Rb3AcSc2Te6 in C2/m was studied in r2SCAN+rVV10, where its average Rb Bader charge equals 0.77 e, its average Sc Bader charge equals 1.73 e, its average Ac Bader charge equals 1.90 e and its average Te Bader charge equals -1.28 e.
HfCu8Au3 in R3m was studied in DFT-r2SCAN, where its Hf 5d PDOS at EF (states/eV/Hf atom) equals 0.79, its Cu 3d PDOS at EF (states/eV/Cu atom) equals 0.10 and its Au 5d PDOS at EF (states/eV/Au atom) equals 0.070.
AgPb2NpS5 in Cmc21 was studied in r2SCAN+rVV10, where its spin splitting between the valence band edges equals 0.06 eV and its fully spin-polarised energy range at the bottom of the conduction band equals 0.99 eV.
Within DFT-r2SCAN, LaMgZr2 in P4mm is found to have a L* value of 84, an a* of 0.00, a CIELAB b* of 4 and a chroma C* of 4.
AuCdSb in F-43m was studied in DFT-r2SCAN, where its minimum Au–Cd interatomic distance equals 2.86 Å and its minimum Au–Sb interatomic distance equals 2.86 Å.
Within DFT-r2SCAN, Sc4RuInGa2 in R-3m is found to have a plasma frequency of 3.08 eV, a square root of the mean-square Fermi velocity of 4.20 ×10⁵ m/s, an interconnect figure of merit ρλ of 22.6 ×10⁻¹⁶ Ω m², an ωp,min of 3.03 eV, a largest principal value of ωp of 3.16 eV and a resistivity scaling figure of merit ρλ for the best axis of 21.9 ×10⁻¹⁶ Ω m².
Within r2SCAN+rVV10, Sr6Pd2Cu in C2/m is found to have an ε2^inter(0.5 eV) of 32, an ε2^inter(0.75 eV) of 29, an ε2^inter(1 eV) of 24, an ε2^inter(1.25 eV) of 22, an ε2^inter(1.5 eV) of 17 and an ε2^inter(2 eV) of 6.1.
Ta4W3Al in Pmmm was studied in DFT-r2SCAN, where its real part of the dielectric function at 633 nm equals -1.3 and its imaginary part of the dielectric function at 633 nm equals 34.
Co4Pt5 in I4/mmm was studied in DFT-r2SCAN, where its Co 3d PDOS at EF (states/eV/Co atom) equals 0.83 and its Pt 5d PDOS at EF (states/eV/Pt atom) equals 0.47.
RbPbO2 in P-1 was studied in DFT-r2SCAN, where its minimum Pb–O interatomic distance equals 2.14 Å and its minimum Rb–O interatomic distance equals 2.81 Å.
Within DFT-r2SCAN, Eu2PtSi3 in P6/mmm is found to have an electron occupation of the 3p subshell per silicon atom of 2.8 and a centroid of the occupied Si 3p PDOS (EF = 0) of -3.16 eV.
Within DFT-r2SCAN, Ca2Ir2Al3 in C2/m is found to have an E_form of -0.8 eV/atom.
PrGa2Al2 in I4/mmm was studied in DFT-r2SCAN, where its NN Ga–Ga separation equals 2.50 Å, its minimum Ga–Al interatomic distance equals 2.61 Å and its minimum Pr–Ga interatomic distance equals 3.23 Å.
Within DFT-r2SCAN, Mg5In4Bi in P4/mmm is found to have an average Mg Bader charge of 1.42 e, an average In Bader charge of -1.40 e and an average Bi Bader charge of -1.48 e.
Within DFT-r2SCAN, UPtGe in Imm2 is found to have a U 6d PDOS at EF (states/eV/U atom) of 0.32, a U 5f PDOS at EF (states/eV/U atom) of 0.77, a Pt 5d PDOS at EF (states/eV/Pt atom) of 0.11, a Ge 4s PDOS at EF (states/eV/Ge atom) of 0.014 and a Ge 4p PDOS at EF (states/eV/Ge atom) of 0.13.
MgScNpO6 in P-31c was studied in r2SCAN shifted to the HSE06 gap, where its energy at which direct absorption first reaches 1 per micrometre equals 2.91 eV, its calculated onset–gap separation (E_onset − E_gap) equals 0.06 eV, its energy at which direct absorption first reaches 10 per micrometre equals 3.98 eV, its α at 589 nm (direct transitions only) equals 0.00 per μm and its limiting efficiency of a 0.5-micrometre-thick solar cell based on the direct absorption spectrum equals 5.4 %.
FrSeO2F in P21/m was studied in DFT-r2SCAN, where its mean Bader atomic volume of francium equals 41.9 Å3, its mean Bader atomic volume of selenium equals 17.6 Å3, its mean Bader atomic volume of oxygen equals 19.3 Å3 and its mean Bader atomic volume of fluorine equals 18.2 Å3.
Within DFT-r2SCAN, SrCaCu2Ga2 in P-3m1 is found to have a L* value of 86, an a* of 2, a CIELAB b* of 3 and a chroma C* of 4.
Within r2SCAN+rVV10, Ge2Se3 in R-3m is found to have a shear modulus G of 12.6 GPa, an E of 34.2 GPa, a Poisson's ratio of 0.36, a density of 5.74 g/cm^3, a bulk modulus (K) of 36.2 GPa and an elastic anisotropy index Aᵁ of 4.9. Measurements on Ge2Se3 (amorphous) find a shear modulus of 8.86 GPa (glass, listed for glass transition range) and a Poisson's ratio of 0.258 (glass).
potassium Kurrol's salt (KPO3) in P21/c was studied in DFT-r2SCAN, where its average K Bader charge equals 0.90 e, its average P Bader charge equals 3.84 e and its average O Bader charge equals -1.58 e.
Within r2SCAN+rVV10, C10H8CdClN3O2 in P-1 is found to have a mean atomic volume of 11 Å³ per atom.
Within DFT-r2SCAN, BiCmV2O8 in I-4m2 is found to have a mean atomic volume of 14 Å³ per atom.
HgS in Pmn21 was studied in DFT-HSE06, where its calculated minimum vertical gap between the valence and conduction bands equals 1.47 eV, its bandgap calculated with spin–orbit coupling (SOC) equals 1.29 eV and its calculated minimum direct band gap with spin-orbit coupling equals 1.48 eV. Measurements on HgS (P3121) find a band gap of 2.0 eV (red form). Measurements on HgS (hexagonal, P3121) find a band gap of 2.0 eV (300 K).
Within DFT-r2SCAN, TaVPd4 in C2/m is found to have a mean Bader atomic volume of tantalum of 13.3 Å3, a mean Bader atomic volume of vanadium of 10.4 Å3 and a mean Bader atomic volume of palladium of 16.7 Å3.